Simulation summary

crystal, space group, functional, remark, E_form [eV/atom]
scandium silicide Sc2Si, P-3m1, revTPSS, doubtful: it includes the strain energy of another functional's geometry, -0.19
yttrium scandium indium nitride YScIn2N4, C2/m, r²SCAN, -, -0.98
RbAuICl, R3m, optPBE-vdW, doubtful: it relaxed to a cell whose proportions differ from the given one's by over 8%, -1.11
magnesium lead tin telluride MgPb3Sn2Te6, P3m1, r²SCAN, -, -0.50